Simulation summary

Calculations on monoclinic Zr5S9F2 (C2/m) with r²SCAN+rVV10 yield a ΔH_f of -2.1 eV/atom.